Calculations on one fluorine atom introduced into the amorphous MoN structure (in one cell, at the highest saddle of the easiest endless path, with nearby atoms Mo 2.06, Mo 2.07, Mo 2.14, N 2.21, N 2.23, N 2.33, Mo 2.51 Å away, without zero-point energy) with PBEsol on rescaled r²SCAN geometries (remark: not checked against measurements; for H in metallic glasses such barriers are mostly above the measured ones; a learned potential made the glass) yield an activation energy of permeation (per atom, from F2 gas) of -0.19 eV.

With CCSD(T)//ωB97X-D3(BJ), we obtain for the gas-phase dissociative electron attachment e⁻ + SnMeEt → SnMe⁻ + C2H5 (remark: not checked against measurements) a thermochemical threshold energy at 0 K of 1.27 eV.

Calculations on the aqueous conversion of [Zr(C3H2O4)(OH)3(H2O)]⁻ (distorted octahedral, singlet, ligand bound by 2 carboxyl O) to [Zr(C3H2O4)(OH)3(H2O)2]⁻ (octahedral, singlet, ligand bound by 1 carboxyl O) (balanced by liquid water; ligand, in any protonation state: malonate) with ωB97M-V/SMD//B3LYP-D4 with no outer waters (remark: not checked against measurements) yield a standard Gibbs energy change at 25 °C of 23.0 kJ/mol.

Calculations on an In atom (with a share of the trapped electrons; neighbours O at 2.17, 2.22, 2.28 and 2.42 Å; nearest metal Zn at 2.64 Å; 1.41 Å from the defect) at an O vacancy (charge 0; the missing O was bonded to 2 In and 2 Zn; nearest metals In at 1.4 Å, Zn at 2.0 Å, Zn at 2.0 Å, Zn at 3.3 Å and Ga at 3.3 Å) in amorphous InGaZnO$_4$ quenched at 270 K/ps with r2SCAN (remark: such values missed their lab check, which had only other elements; a learned potential made the glass; the structure isn't a minimum in HSE06; includes a lasting rearrangement of the glass; the sign means little, as η is near 1) yield a quadrupole coupling C_Q of ¹¹⁵In of 165 MHz and a field-gradient asymmetry η of 0.88.